Simulation summary

1. GeTe3 in Pmm2, orthorhombic: r2SCAN+rVV10 density 6.26 g/cm³, energy above competing phases 94 meV/atom, cohesive energy 2.81 eV/atom, states at Fermi level 0.35 per eV per atom
2. (001)-oriented Sc2CoAl4Ge2 surface in I4/mmm, tetragonal, spin-restricted: DFT-r2SCAN surface energy 1.02 J/m2